Computed values

F6InRh in C2/m, V_{F} (q = 0) center (site 1 of 2), 32 atoms/cell by TASK → net spin magnetisation per cell 1 Bohr magnetons, largest on-site spin moment 0.789 Bohr magnetons
HgZn3Se2Te2 in P3m1, In substituting for Zn (next to 4 Se), 1 in 12 by MS-B86bl (remark: doubtful: the moment doesn't fit the electron count, so bands are partly filled on this k-mesh) → net spin magnetisation per cell 0.673 Bohr magnetons, largest on-site spin moment 0.175 Bohr magnetons
I5LiNa4 in R-3m, V_{I} (q = 0) center (site 2 of 3), 30 atoms/cell by r²SCAN → net spin magnetisation per cell 1 Bohr magnetons, largest on-site spin moment 0.032 Bohr magnetons
α-MoNiO4, H_{O} center (site 5 of 5), 1/16 substitution by PBEsol → net spin magnetisation per cell 7 Bohr magnetons, largest on-site spin moment 1.500 Bohr magnetons
CoPS in Pca21, Fe_{Co} center, 1/8 substitution by r²SCAN+rVV10 → net spin magnetisation per cell 1 Bohr magnetons, largest on-site spin moment 1.191 Bohr magnetons
W2CrTeO12 in P1, neutral W vacancy (5-fold site), 32-atom cell by r²SCAN → net spin magnetisation per cell 6 Bohr magnetons, largest on-site spin moment 1.581 Bohr magnetons
InS2Sc in R-3m, Pb_{In} center, 1/7 substitution by rSCAN → net spin magnetisation per cell 1 Bohr magnetons, largest on-site spin moment 0.320 Bohr magnetons
titanite-type AlCaO5Ta, Hg_{Al} center, 1/4 substitution by PBEsol → net spin magnetisation per cell 0.999 Bohr magnetons, largest on-site spin moment 0.200 Bohr magnetons
AgCu4F8 in C2/m, neutral Ag-on-Cu antisite (site 1 of 2), 26-atom cell by PBEsol → net spin magnetisation per cell 5.998 Bohr magnetons, largest on-site spin moment 0.648 Bohr magnetons
MgLu2TiO6 in P21/c, Fe substituting for Ti, 1 in 4 by r²SCAN+rVV10 → net spin magnetisation per cell 4 Bohr magnetons, largest on-site spin moment 3.244 Bohr magnetons
spinel Cu2GeO4, Ni_{Cu} center, 1/8 substitution by LDA (remark: not the ground state; doubtful: the run may have ended in a false, metastable or unconverged electronic or spin state) → net spin magnetisation per cell 0.000 Bohr magnetons, largest on-site spin moment 0.000 Bohr magnetons
Ba2La2ZnW2O12 in R-3, Nb substituting for W, 1 in 4 by r²SCAN+rVV10 → net spin magnetisation per cell 0.999 Bohr magnetons, largest on-site spin moment 0.167 Bohr magnetons
Mg4RbSb3 in P4/mmm, V_{Sb} (q = 0) center (8-fold site), 32 atoms/cell by PBEsol → net spin magnetisation per cell 0.906 Bohr magnetons, largest on-site spin moment 0.012 Bohr magnetons
NbSe2 in P63/mmc, Co substituting for Nb (site 2 of 2), 1 in 12 by rVV10 (remark: doubtful) → net spin magnetisation per cell 0.561 Bohr magnetons
calcite-type BFeO3, Sn_{Fe} center, 1/8 substitution by r²SCAN → net spin magnetisation per cell 4 Bohr magnetons, largest on-site spin moment 4.122 Bohr magnetons
Sc2Mn2O7 in Fd-3m, Bi substituting for Mn, 1 in 8 by GAM → net spin magnetisation per cell 22 Bohr magnetons, largest on-site spin moment 3.120 Bohr magnetons
P4Sr in P21/c, P_{i} (q = 0) center, 30 atoms/cell by r²SCAN+D3(BJ)-ATM → net spin magnetisation per cell 1 Bohr magnetons, largest on-site spin moment 0.145 Bohr magnetons
AgFeS2 in I-42d, neutral S vacancy, 40-atom cell by r²SCAN+rVV10 → net spin magnetisation per cell 0.000 Bohr magnetons, largest on-site spin moment 3.508 Bohr magnetons
Ba3NiO9Sb2 in P-3m1, Cu_{i} (q = 0) center, 30 atoms/cell by WC (remark: doubtful: the moment doesn't fit the electron count, so bands are partly filled on this k-mesh) → net spin magnetisation per cell 3.246 Bohr magnetons, largest on-site spin moment 1.560 Bohr magnetons
Mg2SiO4 in Fd-3m, Cu substituting for Si, 1 in 8 by r²SCAN → net spin magnetisation per cell 3 Bohr magnetons, largest on-site spin moment 1.118 Bohr magnetons
AlNi8 in I4/mmm, N_{i} (q = 0) center, 27 atoms/cell by HSE06 → net spin magnetisation per cell 16.84 Bohr magnetons, largest on-site spin moment 0.966 Bohr magnetons
FeAg3F7 in Cmmm, Br substituting for F (2-fold site), 14.3% Br by HSE12s (remark: not the ground state) → net spin magnetisation per cell 4 Bohr magnetons, largest on-site spin moment 4.243 Bohr magnetons
Al6CoNi2Pt3 in C2/m by PBEsol → net spin magnetisation per cell 1.76 Bohr magnetons, largest on-site spin moment 0.767 Bohr magnetons
CdMg3O8Zn4 in C2, Ni_{Zn} center (site 1 of 3), 1/8 substitution by LDA+U → net spin magnetisation per cell 2 Bohr magnetons, largest on-site spin moment 1.736 Bohr magnetons